Calculated properties

Compound	Case	Method	Remark	Lattice contribution to the thermal conductivity at 200 K [W m-1 K-1]	Lattice contribution to the thermal conductivity at 400 K [W m-1 K-1]	Lattice contribution to the thermal conductivity at 600 K [W m-1 K-1]
GaP	W at the Ga position (W_Ga), charge state +1, 2 unpaired electrons, free-carrier scattering neglected, defect concentration 1 × 10²⁰ cm⁻³	HSE06 (partly with r2SCAN force constants) + T-matrix and Boltzmann transport	the same calculation in r2SCAN missed its lab check on dopants that give free carriers; the defect's scattering is probably a little low; leaves out scattering by the defect's spin or reorientation; from a small supercell, whose images affect the defect strongly	52.4	29.9	21.8